Simulation summary

compound & case & method & remark & result \\
\hline
OH on GaN(0001) where there are three F to every four outermost Ga atoms & intact molecule, surface coverage 0.95 nm^-2 & r²SCAN+rVV10 & a self-trapped state could be lower; the gap nearly closes, so it's sensitive to the cell and method; the slab has an unscreened polarization field; a bond of the surface opens & Bader charge on the adsorbate (net, positive for electron loss) -0.65 e; E$_{vac}$(after adsorption) − E$_{vac}$(before adsorption) -0.85 eV; adsorbate magnetic moment, Hirshfeld spin analysis, magnitude 0.00 Bohr magnetons \\
TaCl$_{5}$ on α-cristobalite SiO$_{2}$ (101) with 4.9 F per square nanometre & intact molecule, surface coverage 0.61 nm^-2 & r²SCAN+rVV10 & - & Bader charge on the adsorbate (net, positive for electron loss) 0.03 e; E$_{vac}$(after adsorption) − E$_{vac}$(before adsorption) -0.03 eV \\
SiHCl$_{3}$ on the Si-precovered (14.5 atoms nm⁻²), Si-terminated tetragonal WSi$_{2}$(112) surface & surface cell area 1.24 nm² & rev-vdW-DF2 & an adsorbed state may be short-lived; the search may have missed a lower arrangement of the layer & Bader charge on the adsorbate (net) -0.05 e; Δφ on adsorption -0.07 eV; harmonic ν$_{max}$ of the adsorbate 2240 cm^-1 \\
CHOH on O-precovered Ru(10$\bar{1}$5) (8.9 O/nm²) & surface cell area 1.35 nm² & rev-vdW-DF2 & the search may have missed a lower arrangement of the layer & Bader charge on the adsorbate (net) 0.24 e; Δφ on adsorption -0.28 eV; harmonic ν$_{max}$ of the adsorbate 2954 cm^-1 \\
MoCp(CO)2(NO) adsorbed on Mo(321) precovered with 10.8 H per nm² & surface cell area 1.67 nm² & rev-vdW-DF2 & an adsorbed state may be short-lived & Bader charge on the adsorbate (net) -3.21 e; Δφ on adsorption -0.67 eV; harmonic ν$_{max}$ of the adsorbate 3158 cm^-1 \\
Zr(CH$_{3}$) on aluminum-terminated D0₂₃-structured ZrAl$_{3}$(110) & - & rev-vdW-DF2 & - & Bader charge on the adsorbate (net) 0.64 e; work function shift on adsorption at 1 adsorbate per 1.47 nm² 0.16 eV; harmonic ν$_{max}$ of the adsorbate 2981 cm^-1 \\
single Cl atom on the (110) facet of CoAl terminated by both Al and Co, precovered with 6.6 Cl per square nanometre & surface cell area 0.91 nm² & rev-vdW-DF2 & - & Bader charge on the adsorbate (net) -0.61 e; Δφ on adsorption 0.06 eV; harmonic ν$_{max}$ of the adsorbate 232 cm^-1 \\
CH$_{3}$C(CH)NC(CH$_{2}$)NC(CH$_{2}$)CH$_{3}$ adsorbate on Al/Cu-terminated η2-CuAl(001) slab (axes b < c < a) & - & rev-vdW-DF2 & - & Bader charge on the adsorbate (net) -2.16 e; work function shift on adsorption at 1 adsorbate per 1.48 nm² -0.61 eV; harmonic ν$_{max}$ of the adsorbate 3168 cm^-1 \\
SiH$_{4}$ on F-precovered Rh(111) (11.9 F/nm²) & surface cell area 1.01 nm² & rev-vdW-DF2 & it may split as it lands & Bader charge on the adsorbate (net) 0.38 e; Δφ on adsorption -0.93 eV; harmonic ν$_{max}$ of the adsorbate 2249 cm^-1 \\
Al(CH3CH(CH2)CH3)(acac) adsorbed on Al/Ru-terminated RuAl(110) & acac: acetylacetonate & rev-vdW-DF2 & - & Bader charge on the adsorbate (net) -0.48 e; work function shift on adsorption at 1 adsorbate per 1.77 nm² -0.62 eV; harmonic ν$_{max}$ of the adsorbate 3063 cm^-1 \\
Si2H6 adsorbed on Si-terminated PtSi(011) (axes b < a < c) precovered with 15.8 Si per nm² & 1.58 nm² cell & rev-vdW-DF2 & the search may have missed a lower arrangement of the layer & Bader charge on the adsorbate (net) -0.03 e; Δφ on adsorption -0.06 eV; harmonic ν$_{max}$ of the adsorbate 2155 cm^-1 \\
atomic I adsorbed on Al-terminated Al3Ta(110) precovered with 6.5 I per nm² & 1.4 nm² cell & rev-vdW-DF2 & the layer rearranges into a higher form than its reference, and a lower one may exist; an adsorbed state may be short-lived; the layer has a lower arrangement that the search missed & Bader charge on the adsorbate (net) -0.57 e; Δφ on adsorption -0.09 eV; harmonic ν$_{max}$ of the adsorbate 107 cm^-1 \\
O3 adsorbed on bare amorphous HfO2 & coverage 0.84 per nm², intact & r²SCAN+rVV10 & one small patch, and a learned potential made the glass & Bader charge on the adsorbate (net, positive for electron loss) -0.50 e; E$_{vac}$(after adsorption) − E$_{vac}$(before adsorption) 0.06 eV \\
atomic I adsorbed on Si-terminated MnP-type RhSi(011) (axes b < a < c) precovered with 8.8 I per nm² & surface cell area 1.58 nm² & rev-vdW-DF2 & the layer rearranges into a higher form than its reference, and a lower one may exist & Bader charge on the adsorbate (net) -0.34 e; Δφ on adsorption -0.02 eV; harmonic ν$_{max}$ of the adsorbate 98 cm^-1 \\
SiH2I2 adsorbed on Si-terminated tetragonal MoSi2(112) precovered with 3.6 (Cp) per nm² & surface cell area 1.65 nm² & rev-vdW-DF2 & the search may have missed a lower arrangement of the layer & Bader charge on the adsorbate (net) 0.02 e; Δφ on adsorption 0.00 eV; harmonic ν$_{max}$ of the adsorbate 2197 cm^-1 \\
CHCHN adsorbed on the NiSi (010) facet terminated by nickel and silicon (b axis shortest, c axis longest) & - & rev-vdW-DF2 & - & Bader charge on the adsorbate (net) -2.06 e; work function shift on adsorption at 1 adsorbate per 1.16 nm² -0.28 eV; harmonic ν$_{max}$ of the adsorbate 3028 cm^-1 \\
Mo(HI)NI adsorbed on the Mo/N-terminated (001) surface of β-Mo$_{2}$N & - & rev-vdW-DF2 & some starts fell apart, so it may be short-lived & Bader charge on the adsorbate (net) -0.80 e; work function shift on adsorption at 1 adsorbate per 1.08 nm² -0.17 eV; harmonic ν$_{max}$ of the adsorbate 1926 cm^-1 \\
Al(CH$_{3}$) on RhAl(110), Al/Rh-terminated, precovered with Al(CH$_{3}$) at 5.9 nm⁻² & surface cell area 1.01 nm² & rev-vdW-DF2 & - & Bader charge on the adsorbate (net) 1.07 e; Δφ on adsorption -0.09 eV; harmonic ν$_{max}$ of the adsorbate 3006 cm^-1 \\
Co2(CO)6(HC≡CtBu) adsorbed on the clean Al(111) surface & intact molecule, surface coverage 0.91 nm^-2 & r²SCAN+rVV10 & at best metastable, as a reacted form is lower in r2SCAN+rVV10; some Bader basins are ill defined & Bader charge on the adsorbate (net, positive for electron loss) -0.14 e \\
SiH$_{2}$CH$_{3}$/Mo$_{3}$Si(110) (Si termination, N(CH$_{3}$)$_{2}$ precoverage 3.7 nm⁻²) & surface cell area 1.35 nm² & rev-vdW-DF2 & the layer rearranges into a higher form than its reference, and a lower one may exist; the search may have missed a lower arrangement of the layer & Bader charge on the adsorbate (net) -0.31 e; Δφ on adsorption 0.17 eV; harmonic ν$_{max}$ of the adsorbate 3033 cm^-1 \\
SiHCl$_{2}$ adsorbed on a Co/Si-terminated CoSi(100) slab already carrying 1.3 iPr-amd per nm² & 1.56 nm² cell, iPr-amd: N,N'-diisopropylacetamidinate & rev-vdW-DF2 & - & Bader charge on the adsorbate (net) -0.28 e; Δφ on adsorption 0.19 eV; harmonic ν$_{max}$ of the adsorbate 1671 cm^-1 \\
InMe3 adsorbed on fluorinated wurtzite ZnO(0001), with 5.6 bridging F per nm² & coverage 0.92 per nm², intact & r²SCAN+rVV10 & the slab has an unscreened polarization field; at best metastable, as a reacted form is lower in r2SCAN+rVV10; a bond of the surface opens & Bader charge on the adsorbate (net, positive for electron loss) 0.41 e; E$_{vac}$(after adsorption) − E$_{vac}$(before adsorption) -0.36 eV \\
Al(hfac) adsorbed on Al/Cu-terminated θ-CuAl2(101) & hfac: hexafluoroacetylacetonate & rev-vdW-DF2 & - & Bader charge on the adsorbate (net) -0.81 e; work function shift on adsorption at 1 adsorbate per 1.88 nm² 0.47 eV; harmonic ν$_{max}$ of the adsorbate 3099 cm^-1 \\
F$_{2}$ on fluorinated anatase TiO$_{2}$(101) (5.2 terminal and 5.2 bridging F per nm²) & intact molecule, surface coverage 0.86 nm^-2 & r²SCAN+rVV10 & at best metastable, as a reacted form is lower in r2SCAN+rVV10 & Bader charge on the adsorbate (net, positive for electron loss) -0.01 e; E$_{vac}$(after adsorption) − E$_{vac}$(before adsorption) -0.02 eV \\